## hawleyite (cadmium sulphide)
DFT (r2SCAN) results
calculated smallest direct gap: 1.532 eV
observed: band gap = 2.42 eV (sphalerite, 298 K)